DFT results

[hybrid DFT (HSE06)] 4H-SiC (P63mc), P on C's site next to interstitial H, 4H polytype, charge +1, spin 1/2, on the hexagonal site of C, about Cs symmetry, nucleus: H with 1 P at 1.72 Å and 1 Si at 1.95 Å, part of the defect and with the most spin (remark: this charge is never the stable one): ¹H isotropic hyperfine coupling constant = 797 MHz, ¹H dipolar hyperfine coupling T (A∥ = a_iso + 2T) = 2.15 MHz, site spin magnetisation (Voronoi-cell integration) = 0.373 electrons, spin-up minus spin-down s occupation in the atom's PAW sphere = 0.206 electrons, net p-electron spin within the atom's projector augmented-wave sphere = 0.001 electrons
[PBEsol on HSE06 geometries] diamond cubic Si, Pt-H pair (Pt_Si–H_i), charge 0, spin 1/2, about Cs symmetry, nucleus: H with 1 Pt at 1.62 Å, part of the defect, 1.62 Å from the atom with the most spin: ¹H isotropic hyperfine coupling constant = -5.77 MHz, ¹H dipolar hyperfine coupling T (A∥ = a_iso + 2T) = -1.59 MHz, site spin magnetisation (Voronoi-cell integration) = 0.013 electrons